Computed values

Calculations on the cubic V4GaS8(001) surface (t_film = 4.8 Å) with DFT (r2SCAN) (remark: doubtful: it includes the strain energy of another functional's geometry) yield a γ_surf of 0.40 J/m^2.